DFT results

Formula & Symmetry & System & Functional & Result & measured \\
\hline
fcc La & Fm-3m & (001) surface, 20.4 Å film & PBEsol & vacuum work function 2.90 eV & La (phase not stated): work function = 3.3 eV (thermionic) \\
Cd2TeSe & No. 115 & - & PET-MAD-S 1.6+D3(BJ) (machine-learned potential) & isotropic shear modulus μ (Hill approximation) 13.38 GPa; VRH Young's modulus 36.44 GPa; excess enthalpy over a mechanical mixture of F-43m CdTe and F-43m CdSe 13.73 meV atom⁻¹; Poisson's ratio (Hill) 0.361; longitudinal wave velocity of the polycrystalline aggregate 3.289 km/s; transverse elastic wave velocity in the polycrystal 1.532 km/s & - \\